Computed values

AlCpI2 adsorbed on Al-terminated θ-CuAl2(001) was studied in rev-vdW-DF2 (remark: an adsorbate has partly split), where its shortest Al(adsorbate)–Al(surface) bond length equals 2.58 Å, its minimum adsorbate–surface I–Al distance equals 2.70 Å, its r$_{max}$(Al–C), adsorbate-internal bonds equals 2.48 Å, its d$_{max}$(C-C) within the adsorbate equals 1.44 Å and its r$_{max}$(Al–I), adsorbate-internal bonds equals 3.12 Å. gaseous Ir(CO)4 (name: tetracarbonyliridium) was studied in ωB97X-D3(BJ), where its ZPE equals 0.893 eV. Sc(CH3C(O)CHC(CH2)O)(acac)2 adsorbed on Sc/Si-terminated ScSi(010) (axes c < a < b) (acac: acetylacetonate) was studied in rev-vdW-DF2 (remark: the program warned about an electronic state), where its sum of net atomic Bader charges over the adsorbate equals -2.32 e, its ΔΦ$_{ads}$ at an area of 1.6 nm² per adsorbate equals 0.17 eV and its harmonic ν$_{max}$ of the adsorbate equals 3094 cm^-1. Within PBEsol on r2SCAN geometries, As on Ru's site at the coherent twin boundary on (10-11) in Ru (space group P63/mmc) (remark: not checked against measurements) is found to have a segregation energy at the smaller site in the fault plane (negative = bound) of -0.824 eV. Within r2SCAN meta-GGA, an In atom (bonded to 5 O and 1 H; to 5 O without the defect; 2.04 Å from the defect) at an O vacancy holding one H (charge -1; as H on metal; the missing O was bonded to 2 In and 1 Ga; nearest metals Ga at 1.9 Å, In at 2.0 Å, In at 2.2 Å, Zn at 3.3 Å and Zn at 3.4 Å) in low-density amorphous structure of InGaZnO$_{4}$ at 4.75 grams per cubic centimetre (remark: such values missed their lab check, which had only other elements; a learned potential made the glass; the structure isn't a minimum in HSE06; metals trap two of the electrons, and in HSE06 such forms are almost never as stable as charge +1; the sign means little, as η is near 1) is found to have a ¹¹⁵In NMR quadrupolar coupling parameter C_Q of 176 MHz and a quadrupole asymmetry parameter η of 0.94. Within r2SCAN on r2SCAN+rVV10 geometries, a C atom (in CO; bonded to O, and to N and Si of the surface) of reacted CO (turned into CH2NO (with NH2 from the slab, on Si)) on dimerized Si(100) (2×1) fully covered by NH$_{2}$/H pairs, one per dimer, with the NH$_{2}$ groups in line along one side of the row (0.85 nm⁻² coverage) (remark: other products may be lower; less sure, as electrons probably drifted into a level that the hole pulls down) is found to have a Bader atomic charge q(C) in the core-hole final state, hole charge counted of 0.02 e and a change in adsorbate Bader electron population from the ground state to the core-hole state (overestimates electron transfer) of 1.16. wurtzite Ga0.75Sc0.25N with O on 12.5% of the anion sites and compensating vacancies on 4.17% of the cation sites (stress-free, one quasi-random Ga34Sc12N42O6 cell) was studied in r2SCAN+rVV10 (remark: not checked against measurements), where its c-axis longitudinal speed of sound under open-circuit conditions equals 7.10 km s⁻¹. The reaction Si-OH + HCl → Si-Cl + H2O of one molecule with one Si-OH bond in amorphous SiO2 with one OH group to six Si (modelled as Si36O75H6) (mean over 3 typical bonds) was studied in r2SCAN on r2SCAN+rVV10 geometries (remark: the same calculation in r2SCAN+rVV10 missed its lab check on reaction energies; the glass is a bond-switching model), where its reaction energy ΔE (from the isolated molecule and bare glass, byproduct released as gas, negative if favorable) equals 0.41 eV. 2H-WS$_{2}$ (P63/mmc) substitutionally doped with phosphorus to 5.7×10²⁰ cm⁻³ (1.56% of the sulfur sites) (bulk layered host at its undoped r2SCAN+rVV10 lattice constants, regularly spaced neutral dopants, without spin-orbit effects) was studied in r2SCAN on r2SCAN+rVV10 geometries (remark: the same calculation in HSE06 missed its lab check), where its calculated E$_{g}$(doped) − E$_{g}$(undoped), taken between host-like band edges equals -0.051 eV. N$_{2}$H$_{4}$* dissociation to NH$_{2}$NH* + H* on Cl/Rh(111) with 6.0 Cl atoms/nm² (slab cell with a surface area of 1.01 nm²) was studied in r2SCAN+rVV10//rev-vdW-DF2 (remark: the same calculation in rev-vdW-DF2 missed its lab check on clean surfaces' barriers; the slab's lower magnetic state isn't used), where its activation energy from the adsorbed reactant equals 1.31 eV, its activation energy of the reverse reaction from the separately adsorbed products equals 1.05 eV and its transition-state destabilisation relative to the clean surface, both energies referenced to the gas (positive = less stable) equals 0.17 eV. Within r2SCAN-D4//ωB97X-D3(BJ), the gas-phase dissociative ionization e⁻ + SiEt(NMe2)3 → Si(NMe2)3 + C2H5⁺ + 2 e⁻ (remark: not checked against measurements) is found to have a thermochemical onset at 0 K of 11.62 eV. Within transition-state theory on optB88-vdW//r2SCAN+rVV10, the reaction Ru(EtCp)2 → C14H17Ru* + H* (by C-H scission, and then H2O leaves to the gas, taking the surface's OH with it; Ru(EtCp)2 = bis(ethylcyclopentadienyl)ruthenium) on native cobalt oxide, modelled as wurtzite CoO(0001) with 5.7 bridging OH/nm² (lateral cell area 1.40 nm², under 10 Pa of gas) (remark: r2SCAN+rVV10 missed its lab check on sticking probabilities; an approximate top, which may be no true saddle; an upper limit; other bonds change too; this method nearly closes the oxide's gap) is found to have a log10 of the site-normalised net rate (s⁻¹) at 150 °C, parallel reactions not considered of -0.3, a log10 of the site-normalised net rate (s⁻¹) at 250 °C, parallel reactions not considered of 0.3, a log10 of the site-normalised net rate (s⁻¹) at 350 °C, parallel reactions not considered of 0.6 and a log10 of the site-normalised net rate (s⁻¹) at 450 °C, parallel reactions not considered of 0.7. a freestanding (0001)-oriented film of wurtzite AlN (P63mc, 3 cation layers thick) (2×2 in-plane supercell, A = 33 Å², 3 OH⁻ added to the positive termination and an equal number of H⁺ to the negative one) was studied in PBEsol on r2SCAN+rVV10 geometries (remark: not checked against measurements), where its specific surface energy (mean of both faces, relative to the crystal and free H2O at 0 K) equals -0.14 J m⁻² and its E − E(bulk P63mc wurtzite + free H$_{2}$O) at 0 K equals -47.2 meV per cation. Within PBEsol on r2SCAN geometries, the model's 51 O atoms bonded to three Hf in the amorphous HfO2 in a stack of non-crystalline HfO$_{2}$ confined between the (001) faces of two TaN electrodes (remark: atoms' shifts narrowly missed their lab check; one small model of the interface; the shift's zero is unsure by a few tenths of an eV) is found to have a mean oxygen 1s core-level binding-energy shift (initial state) from the average over the amorphous HfO$_{2}$ region 3 to 5.5 Å from the metal of -0.12 eV, a lower end of the range of initial-state O 1s XPS shifts relative to the mean line 3 to 5.5 Å away from the metal in amorphous HfO$_{2}$ of -0.61 eV and a highest O 1s binding energy shift in the initial-state approximation, relative to the average binding energy in amorphous HfO$_{2}$ at 3–5.5 Å from the metal of 0.33 eV. the [Mg(C$_{3}$H$_{2}$O$_{4}$)(H$_{2}$O)$_{4}$] species in an aqueous medium (octahedral, singlet, ligand bound by 2 carboxyl O; ligand, in any protonation state: malonate) was studied in B3LYP-D4/C-PCM with 12 explicit outer waters, where its mean coordination bond length ⟨Mg–O(carboxyl)⟩ equals 2.040 Å, its mean Mg–O(H2O) bond length equals 2.125 Å, its number of H-bonds donated by the solute to the outer waters equals 8 and its number of H-bonds accepted from outer-shell waters equals 7. Nickel replacing silicon in 3C-SiC (defects of charge +2 at 1 × 10²⁰ cm⁻³, no scattering by free electrons or holes) was studied in HSE06 (partly with r2SCAN force constants) + T-matrix and Boltzmann transport (remark: the same calculation in r2SCAN missed its lab check on dopants that give free carriers; may not be converged in the phonon mesh; from a small supercell, whose images affect the defect strongly), where its κ$_{L}$ (300 K, defect mass perturbation only) equals 324 W m-1 K-1.